formula	symmetry	theory	bulk modulus [GPa]
Fe2Al4O9	P-3c1	r²SCAN	241
Sn4As3	R3m	r2SCAN+rVV10	40